Computed values

- Mg4AuCu2Ga (R-3m): MACE-MPA-0 (machine-learned potential) Hill-averaged shear modulus GH 24.51 GPa, Hill-averaged Young's modulus 64.89 GPa, elastic stiffness coefficient c11 109.9 GPa, elastic stiffness coefficient c12 42.62 GPa, elastic stiffness coefficient c13 29.98 GPa, elastic stiffness coefficient c33 126.4 GPa
- cesium nickel fluoride (Pm-3m): MACE-MPA-0 (machine-learned potential) (remark: not the ground state) Hill-averaged shear modulus GH 29.85 GPa, Hill-averaged Young's modulus 75.10 GPa, maximum zone-centre phonon frequency ω_max of the modelled cell 338.7 1/cm, isotropic Poisson ratio (VRH) 0.258, longitudinal acoustic velocity (polycrystalline average) 4.128 km s⁻¹, aggregate shear-wave velocity VS 2.357 km s⁻¹
- BaVNiP2 (I-4m2): MACE-MPA-0 (machine-learned potential) Hill-averaged shear modulus GH 42.55 GPa, Hill-averaged Young's modulus 107.6 GPa, elastic stiffness coefficient c11 134.9 GPa, elastic stiffness coefficient c12 40.15 GPa, elastic stiffness coefficient c13 55.67 GPa, elastic stiffness coefficient c33 111.4 GPa
- MnIr2Al3 (P4/mmm): MACE-MPA-0 (machine-learned potential) Hill-averaged shear modulus GH 103.7 GPa, Hill-averaged Young's modulus 256.7 GPa, elastic stiffness coefficient c11 278.1 GPa, elastic stiffness coefficient c12 115.7 GPa, elastic stiffness coefficient c13 113.2 GPa, elastic stiffness coefficient c33 233.9 GPa
- Hf2Nb3MoN6 (Amm2): SevenNet-0 (machine-learned potential) Hill-averaged shear modulus GH 84.62 GPa, Hill-averaged Young's modulus 231.7 GPa, isotropic Poisson ratio (VRH) 0.369, longitudinal acoustic velocity (polycrystalline average) 6.323 km s⁻¹, aggregate shear-wave velocity VS 2.880 km s⁻¹, Debye characteristic temperature from elastic data 433.8 K
- RbKTiCl6 (I-4), with the lattice vectors of RbKZrCl6: PBEsol Hill-averaged shear modulus GH 2.75 GPa, Hill-averaged Young's modulus 7.15 GPa, elastic stiffness coefficient c11 13.43 GPa, elastic stiffness coefficient c12 2.70 GPa, elastic stiffness coefficient c13 3.36 GPa
- magnesium hexafluorotitanate (R-3): PBEsol (remark: doubtful: the cell may not be fully relaxed) Hill-averaged shear modulus GH 29.40 GPa, Hill-averaged Young's modulus 58.45 GPa, elastic stiffness coefficient c11 55.28 GPa, elastic stiffness coefficient c12 -20.53 GPa, elastic stiffness coefficient c13 12.68 GPa, elastic stiffness coefficient c33 72.95 GPa
- HgCd2S2Se (P3m1): r2SCAN Hill-averaged shear modulus GH 15.62 GPa, Hill-averaged Young's modulus 42.94 GPa, elastic stiffness coefficient c11 83.45 GPa, elastic stiffness coefficient c12 46.00 GPa, elastic stiffness coefficient c13 41.37 GPa
- MoAg4 (I4/mmm): EAM (force field) Hill-averaged shear modulus GH 31.97 GPa, Hill-averaged Young's modulus 87.37 GPa, elastic stiffness coefficient c11 180.3 GPa, elastic stiffness coefficient c12 65.64 GPa, elastic stiffness coefficient c13 93.30 GPa, elastic stiffness coefficient c33 123.6 GPa
- Ti3Ni5Al4 (Pmm2): MACE-MPA-0 (machine-learned potential) (remark: doubtful: it relaxed to a cell whose proportions differ from the given one's by over 8%) Hill-averaged shear modulus GH 48.74 GPa, Hill-averaged Young's modulus 131.8 GPa, isotropic Poisson ratio (VRH) 0.352, longitudinal acoustic velocity (polycrystalline average) 6.148 km s⁻¹, aggregate shear-wave velocity VS 2.937 km s⁻¹, Debye characteristic temperature from elastic data 414.6 K
- Sc3CoCu2 (P4/mmm): MACE-MPA-0 (machine-learned potential) Hill-averaged shear modulus GH 42.84 GPa, Hill-averaged Young's modulus 110.6 GPa, elastic stiffness coefficient c11 147.5 GPa, elastic stiffness coefficient c12 55.32 GPa, elastic stiffness coefficient c13 61.18 GPa, elastic stiffness coefficient c33 142.0 GPa
- Zr2TiMoN4 (P2/m): PET-MAD-S 1.6 (machine-learned potential) Hill-averaged shear modulus GH 127.4 GPa, Hill-averaged Young's modulus 326.3 GPa, isotropic Poisson ratio (VRH) 0.280, longitudinal acoustic velocity (polycrystalline average) 7.576 km s⁻¹, aggregate shear-wave velocity VS 4.185 km s⁻¹, Debye characteristic temperature from elastic data 626.0 K